First-principles data

SiO2 on Si(110), interstitial H (charge -1; 0.1 Å into the Si from the interface; nearest its centre are H at 0.0 Å, Si at 1.5 Å and O at 2.3 Å) in a stack by PBEsol on HSE06 geometries (remark: atoms' shifts narrowly missed their lab check; one small model of the interface) → initial-state Si 2p binding-energy shift caused by the defect (one atom 3.8 Å from the defect's centre, the lower in value of 2 sorts there) -0.31 eV, initial-state Si 2p binding-energy shift caused by the defect (mean over 2 atoms 3.8 Å from the defect's centre, the higher in value of 2 sorts there) -0.25 eV, initial-state Si 2p binding-energy shift caused by the defect (one atom 3.9 Å from the defect's centre) -0.40 eV